Simulation summary

Formula  Space group  Case  Functional  Distance between the slab's top and bottom atomic planes, not counting H [Å]  d_min (non-H atoms only) [Å]
hexagonal diamond elemental silicon(0001) slab  #194  12.7 Å film, hydrogen-capped  DFT (PBE)  10.29  2.355
SiGe(0001) slab  #166  19.2 Å film, hydrogen-capped  DFT (PBEsol)  16.65  2.342
zinc-blende SnGe(1 1 0) slab  -  8.6 Å film, hydrogen-capped  DFT (PBEsol)  6.401  2.621
germanium(0 0 1) slab  -  8.6 Å film, hydrogen-capped  DFT (PBE)  7.087  2.472
zinc-blende carborundum(1 1 0) slab  -  6.2 Å film, hydrogen-capped  r2SCAN meta-GGA  4.591  1.864
SnSi2Ge3(1 0 0) slab  #119  8.2 Å film, hydrogen-capped  DFT (PBE)  6.283  2.411
SiSn(11-20) slab  #156  6.4 Å film, hydrogen-capped  DFT (PBEsol)  4.202  2.334
C  Fd-3m  (110) surface, 11.4 Å film, hydrogen-capped  DFT (PBE)  10.05  1.525